{"formula": "Pd2Pt4Bi", "sg": "C2/m", "xc": "r2SCAN", "elastic tensor component C44 [GPa]": 23.9, "elastic tensor component C55 [GPa]": 27.8, "elastic tensor component C66 [GPa]": 63.6, "elastic tensor component C15 [GPa]": -31.2, "elastic tensor component C25 [GPa]": 19.6, "elastic tensor component C35 [GPa]": 9.6}
{"formula": "BaSrPdAu", "sg": "F-43m", "xc": "r2SCAN", "D(EF) [per eV per atom]": 0.55}